First-principles data

PET-OMat-S (machine-learned potential) gives MnRuIr4 (P2/m) a polycrystalline transverse sound velocity of 3.056 km s⁻¹ and a Debye characteristic temperature from elastic data of 416.1 K.

PBEsol gives Ta3Mo13 (Pm-3m) (remark: doubtful) a polycrystalline transverse sound velocity of 3.247 km s⁻¹ and a Debye characteristic temperature from elastic data of 431.4 K.

SevenNet-0 (machine-learned potential) gives SrCaZn2Cl8 (I-4) a polycrystalline transverse sound velocity of 2.020 km s⁻¹ and a Debye characteristic temperature from elastic data of 229.6 K.

PBEsol predicts that NbCo2Ni (R-3m) has a polycrystalline transverse sound velocity of 3.554 km s⁻¹ and a Debye characteristic temperature from elastic data of 520.5 K.

MACE-MPA-0 (machine-learned potential) gives YScTaNbO8 (P2) a polycrystalline transverse sound velocity of 2.900 km s⁻¹ and a Debye characteristic temperature from elastic data of 416.1 K.

SevenNet-0+D3(BJ) (machine-learned potential) predicts that Y4Si3GeO14 (P21) has a polycrystalline transverse sound velocity of 3.664 km s⁻¹ and a Debye characteristic temperature from elastic data of 525.7 K.

PET-OMat-S (machine-learned potential) predicts that Hf2Fe2IrRhAlIn (I212121) has a polycrystalline transverse sound velocity of 2.699 km s⁻¹ and a Debye characteristic temperature from elastic data of 360.1 K.

PBEsol predicts that BaSrSnGeN4 (I-4) has a polycrystalline transverse sound velocity of 2.561 km s⁻¹ and a Debye characteristic temperature from elastic data of 337.2 K.